[AM05] tetragonal NbZrCN (space group P4/mmm, no. 123): enthalpy of formation = -1.2 eV per atom
[HSE06] Th2MnN3 (space group C2/m): total magnetic moment per atom = 0.0 μB/atom
[BLYP+U] monoclinic MnBiS2Cl (space group C2/m, no. 12): mh* (harmonic average over directions) = 0.719 m0, largest on-site spin moment = 4.594 μB
[MS2] hexagonal KSnP (space group P6_3mc, no. 186): mean atomic volume = 29 Å^3/atom
[PBE] Ge2BiSb3Te8, sheet, biaxial strain ε∥ = +0.75% (remark: doubtful: the gap is so narrow that the bands may be inverted): me* = 0.09 m0
[PBE] triclinic ZrTi2NbO8 (space group P-1, no. 2): mean atomic volume = 12 Å^3/atom
[revPBE] trigonal Hg2ZnS2Se (space group P3m1, no. 156), -1% axial strain in the [1-100] direction: calculated VBM–CBM gap = 0.0 eV
[GFN1-xTB (tight binding)] trigonal InGa3N4 (space group P3m1, no. 156): mean atomic volume = 14 Å^3/atom